DFT results

crystal; space group; case; functional; remark; result
polar orthorhombic (Pca21) HfO2; -; clamped to the polar phase's (011) plane at -2% biaxial strain, in its own lowest orientation; r²SCAN+rVV10; -; "average AIM (Bader) charge of Hf 2.73 e; average AIM (Bader) charge of O -1.36 e"
rutile TiO2 with 2 Al for Ti and 1 O vacancy in 16 formula units; -; lowest arrangement found, (110) film clamped to the lattice of IrO2, space group Cm, the ideal rutile cell's axes a ≤ b, single domain at 0 K and fixed strain; DFT (PBEsol); "the same calculation in r2SCAN+rVV10 missed its lab check; the rutile cell can't hold a distortion that may lower it; for one orientation of the dopants; the cell is polar, so this may be a frozen ferroelectric's response; undoped rutile TiO2 comes out much too soft"; "average static dielectric constant 63.8; static dielectric constant perpendicular to the film 49.1; static dielectric tensor component εaa 61.7; εb(0) 61.7; static k value in the c direction 67.9"
Ti(OiPr)4 adsorbed on bare Mo(110); -; 0.65 intact molecules per nm²; r²SCAN+rVV10; -; "surface distortion energy 0.30 eV; adsorbate preparation energy 1.54 eV; interaction energy of the strained adsorbate and surface in the distortion/interaction analysis -5.51 eV; adsorption energy contribution from nonlocal vdW correlation -1.40 eV"
gaseous ethylbenzene (PhEt); -; "C atom (bonded to H and 2 C; the 2nd highest in binding energy of 3 such), free gas-phase molecule"; r²SCAN on r²SCAN+rVV10 geometries; -; "C Bader charge (ground state) -0.02 e; Bader charge on core-ionised C, counting the hole's positive charge -1.25 e"
gaseous InMe2(nBu); -; name: butyldimethylindium; binary-encounter-Bethe (BEB) theory on Hartree-Fock orbitals with an ωB97M-V threshold; not checked against measurements; "electron-impact ionization rate constant (Maxwellian EEDF, Te = 2 eV) 5.8e-16 m³/s; electron-impact ionization rate constant (Maxwellian EEDF, Te = 3 eV) 4.3e-15 m³/s; electron-impact ionization rate constant (Maxwellian EEDF, Te = 5 eV) 2.7e-14 m³/s; electron-impact ionization rate constant (Maxwellian EEDF, Te = 10 eV) 1.4e-13 m³/s"
amorphous InGaZnO4 of low density (5.53 g/cm³); -; "Zn atom (neighbours O at 1.80, 1.82 and 2.12 Å; nearest metal Zn at 2.80 Å; 2.61 Å from the defect) at an O vacancy (charge +1; the missing O was bonded to 2 Ga and 2 Zn; nearest metals Zn at 1.8 Å, Ga at 2.1 Å, Ga at 2.4 Å, Zn at 2.6 Å and Ga at 3.1 Å)"; LAK on r²SCAN geometries; "a learned potential made the glass; this form is never the stable one in HSE06"; "s-projected atomic spin population (PAW sphere) -0.002 electrons; p-projected spin density integrated over the atomic PAW sphere -0.002 electrons; on-site d spin population (PAW sphere) 0.004 electrons"
gas-phase electron–CrCl2 collision process yielding the CrCl⁺ fragment ion, a neutral Cl atom and 2 free electrons; -; -; B2GP-PLYP-D3(BJ)//ωB97X-D3(BJ); not checked against measurements; thermodynamic threshold (T = 0 K) 12.00 eV
gas-phase dissociation SnH3Me⁻ → SnH3⁻ + CH3; -; -; ωB97M-V//ωB97X-D3(BJ); "not checked against measurements; the ion is at best metastable"; reaction energy for dissociation at 0 K 0.43 eV
isolated neutral B–Kr atom pair; -; lowest electronic state found, head-on collision, vs. center-of-mass energy; scalar-relativistic r²SCAN; not checked against measurements; "apsis of the collision at 1000 eV 0.3645 Å; apsis of the collision at 3000 eV 0.2177 Å"
SiO2-covered Si3N4; -; "Si dangling bond (backed by two N and one O) (charge -1; 0.2 Å into the amorphous Si3N4 from the interface; nearest its centre are Si at 0.0 Å, O at 1.7 Å and N at 1.7 Å) in a stack"; PBEsol on HSE06 geometries; "atoms' shifts narrowly missed their lab check; one small model of the interface"; "defect-induced initial-state Si 2p core-level shift for one atom 0.0 Å from the defect center -1.30 eV; defect-induced initial-state O 1s core-level shift for one atom 1.7 Å from the defect center -1.04 eV; defect-induced initial-state N 1s core-level shift for one atom 1.7 Å from the defect center -0.77 eV; defect-induced initial-state O 1s core-level shift for one atom 2.7 Å from the defect center -0.10 eV; defect-induced initial-state Si 2p binding-energy shift for one atom 2.8 Å from the defect center (lower-valued of 2 site types at that distance) -1.29 eV; defect-induced initial-state Si 2p binding-energy shift for one atom 2.8 Å from the defect center (higher-valued of 2 site types at that distance) -0.62 eV"
ordered Sc0.125Al0.875N; Cm, #8; Fe at an interstitial site (Fe_i), atomically ordered alloy, each species in equilibrium with its pure elemental phase; HSE06 hybrid DFT; "a lower state may be missing; a hybrid suits this metal reservoir poorly; not checked against measurements"; "defect formation energy E^f for a mid-gap Fermi level 3.97 eV; q minimizing the formation energy E_f(q) at EF = Eg/2 above the VBM 1 e; formation energy (charge +3, Fermi level at VBM) -1.82 eV; formation energy (charge +2, Fermi level at VBM) -1.03 eV; formation energy (charge +1, Fermi level at VBM) 1.29 eV; formation energy (charge 0, Fermi level at VBM) 5.49 eV"
gaseous In(O2CH)2; -; name: bis(formato)indium; B2GP-PLYP-D3(BJ)//ωB97X-D3(BJ); not checked against measurements; "vertical ionization energy 8.63 eV; adiabatic IP 7.48 eV; EA_v 2.09 eV; adiabatic electron affinity Eea 2.93 eV; VDE (anion) 3.64 eV"